DFT results

## MgY2CoC in #123, Pd_Co, Pd doping level: 25%
GGA-PBEsol results
density of states within about 0.4 eV of the Fermi level: 0.655 states/eV per atom

## Hf3Zr2TaN6 in #156, P_N (site 1 of 6), P doping level: 4.17%
v2-sregTM results
density of states within about 0.4 eV of the Fermi level: 0.292 states/eV per atom

## In3AsS2 in #71, neutral Vac_S, periodic cell with 30 atoms
r²SCAN results
density of states within about 0.4 eV of the Fermi level: 0.257 states/eV per atom

## ZrTa2Nb3 in #123, neutral N_i, periodic cell with 24 atoms
r²SCAN results
density of states within about 0.4 eV of the Fermi level: 1.233 states/eV per atom

## La2Pt4CuSi3 in #21
HSE results
density of states within about 0.4 eV of the Fermi level: 0.386 states/eV per atom

## Pd3Te2 in #63
GGA-PBEsol results
density of states within about 0.4 eV of the Fermi level: 0.531 states/eV per atom

## In3Te2 in #12
mBEEF results
density of states within about 0.4 eV of the Fermi level: 0.323 states/eV per atom

## Ti3Si in #223
vdW-DF-C09 results
density of states within about 0.4 eV of the Fermi level: 1.423 states/eV per atom

## Co4AgSe8 in #119, neutral Vac_Se (3-fold site), periodic cell with 26 atoms
GGA-PBEsol results
density of states within about 0.4 eV of the Fermi level: 0.644 states/eV per atom

## Sc3Pd4Ag in #166, Ni_Pd (next to 3 Ag, 6 Pd and 5 Sc), 1 out of 16
r²SCAN results
density of states within about 0.4 eV of the Fermi level: 0.567 states/eV per atom

## Ru3Pt5 in #123, Ag_Ru (site 2 of 2), Ag doping level: 16.7%
HISS results
density of states within about 0.4 eV of the Fermi level: 0.692 states/eV per atom

## A15 Nb3Ge in Pm-3n
HISS results
density of states within about 0.4 eV of the Fermi level: 0.848 states/eV per atom

## cubic Ti3Sb
GGA-PBEsol results
density of states within about 0.4 eV of the Fermi level: 1.476 states/eV per atom

## Sr2Ir3PtGa4 in #115, Si_Ga (site 1 of 3), 1 out of 16
r²SCAN results
density of states within about 0.4 eV of the Fermi level: 0.361 states/eV per atom

## Ti2Ir2Co2ZnGa in #115
N12 results
density of states within about 0.4 eV of the Fermi level: 0.485 states/eV per atom
spin polarisation near the Fermi level: 37.65 %
largest spin moment on one atom: 0.546 μB

## double perovskite Ba2LaIrO6 in #148, N_O, 1 out of 18
HSE results
density of states within about 0.4 eV of the Fermi level: 0.010 states/eV per atom
net spin moment of the cell: 3 μB
largest spin moment on one atom: 1.045 μB